Simulation summary

Hf2Sn2S7Se (Cm) by SevenNet-0 (machine-learned potential) → formation energy -0.96 eV atom⁻¹
NaCl-type magnesium telluride, P3121 starting geometry by PET-MAD-S 1.6+D3(BJ) (machine-learned potential) → formation energy -1.02 eV atom⁻¹; vs expt.: MgTe (phase not stated): formation enthalpy = -209.3 kJ/mol (298.15 K)
ordered Sc0.5In0.25Al0.25N (R-3m), ordered, space group R-3m, 20% unlike pairs by PBE → formation energy -1.30 eV atom⁻¹
ZrCrN2 (P-3m1) by r2SCAN (remark: not the ground state) → formation energy -1.09 eV atom⁻¹
RuNiSi4 (R-3m) by LDA (remark: doubtful: it includes the strain energy of another functional's geometry) → formation energy -0.40 eV atom⁻¹
In2GaSb2As (Imm2) by LDA → formation energy -0.11 eV atom⁻¹
ordered Cd0.5Hg0.5S0.5Te0.5 (P3m1) by PBE+D3(BJ) → formation energy -0.27 eV atom⁻¹
LaGaAs (I-4m2) by PBE+D3(BJ) → formation energy -0.89 eV atom⁻¹
Mg3Ga2O5Cl2 (I4/mmm) by PBE+D3(BJ) → formation energy -1.86 eV atom⁻¹
ordered Hf0.5Ti0.5NCl (Pmm2) by PBE+D3(BJ) → formation energy -1.76 eV atom⁻¹
ordered IrNiGe0.5Si0.5 (P-6m2) by PBEsol (remark: doubtful: it includes the strain energy of another functional's geometry) → formation energy -0.34 eV atom⁻¹
ordered MgSn0.25Ge0.25Si0.5N2 (P1) by PET-OMAD-S (machine-learned potential) → formation energy -0.92 eV atom⁻¹
WSnS4 (I-4) by PBEsol → formation energy -0.42 eV atom⁻¹
ordered MoS0.75Se0.75Te0.5 (Pm) by PBE+D3(BJ) → formation energy -0.68 eV atom⁻¹
CoMnP (P-62m) by MACE-MPA-0 (machine-learned potential) → formation energy -0.65 eV atom⁻¹
Li4CuFeO4 (P2/m) by revPBE (remark: doubtful: it includes the strain energy of another functional's geometry) → formation energy -1.26 eV atom⁻¹
Y2Au2MgSn (P3m1) by revPBE → formation energy -0.69 eV atom⁻¹
SnSrTa2O6 (P4/mmm) by PBE → formation energy -2.48 eV atom⁻¹
In2PCl (Pmn21) by PBE → formation energy -0.40 eV atom⁻¹
Pb2Sn3C5 (C2) by PBEsol → formation energy 1.09 eV atom⁻¹
CuNiS2 (P-6m2) by PBE → formation energy -0.17 eV atom⁻¹
ordered MoReS3.5Se0.5 (P3m1) by PBE (remark: doubtful: it includes the strain energy of another functional's geometry) → formation energy -0.54 eV atom⁻¹
D019 Mg3Sn by PET-OMat-S (machine-learned potential) → formation energy -0.11 eV atom⁻¹
FeCoNi (I4mm) by LDA (remark: doubtful: it includes the strain energy of another functional's geometry) → formation energy 0.06 eV atom⁻¹
ScMnCo (Imma) by SevenNet-0 (machine-learned potential) (remark: not the ground state) → formation energy -0.31 eV atom⁻¹
ScGaAlN3 (I4mm) by LDA (remark: doubtful: it includes the strain energy of another functional's geometry) → formation energy -1.55 eV atom⁻¹
high quartz (silicon(IV) oxide) by r2SCAN → formation energy -3.01 eV atom⁻¹; vs expt.: SiO2 (α-quartz, P3121): formation enthalpy = -217 kcal/mol (298 K)
CdHgZnS3 (P3m1) by PBE → formation energy -0.53 eV atom⁻¹
nickel monoaluminide (NiAl) (Pmmn) by RPBE (remark: doubtful: it includes the strain energy of another functional's geometry) → formation energy -0.43 eV atom⁻¹; vs expt.: NiAl (Pm-3m): formation enthalpy = -117 kJ/mol, or -0.606 eV/atom
anatase-type tin(IV) oxide by TPSS (remark: doubtful: it includes the strain energy of another functional's geometry) → formation energy -1.65 eV atom⁻¹; vs expt.: SnO2 (rutile, P42/mnm): formation enthalpy = -138.8 kcal/mol
Sr6CN2Se (P4/mmm) by vdW-DF-C09 (remark: doubtful: it includes the strain energy of another functional's geometry) → formation energy -0.70 eV atom⁻¹
LiRh4Au2Cd (Pmmm) by PET-OMat-S (machine-learned potential) → formation energy 0.12 eV atom⁻¹